First-principles data

With r2SCAN, we obtain for CaGe3 (space group R-3m, #166) an interband ε2 (0.5 eV) of 138, an interband ε2 (0.75 eV) of 79, an interband ε2 (1 eV) of 51, an interband ε2 (1.25 eV) of 36, an interband ε2 (1.5 eV) of 31 and an interband ε2 (2 eV) of 21.

With r2SCAN, we obtain for FeB-type AgYb an interband ε2 (0.5 eV) of 112, an interband ε2 (0.75 eV) of 59, an interband ε2 (1 eV) of 42, an interband ε2 (1.25 eV) of 30, an interband ε2 (1.5 eV) of 21 and an interband ε2 (2 eV) of 11.